DFT results

rev-vdW-DF2 predicts that RhCp(CO)2 adsorbed on Rh(211) (remark: a bond is so stretched that an adsorbate may be little more than its pieces) has a shortest Rh_ads–Rh_surf distance of 2.66 Å, a nearest-neighbour C_ads–Rh_surf distance of 1.99 Å, a length of the Rh–H bond in the adsorbed state of 2.00 Å, a max. C-C bond length (adsorbate) of 1.49 Å, a length of the Rh–C bond in the adsorbed state of 2.00 Å and a length of the C–O bond in the adsorbed state of 1.18 Å.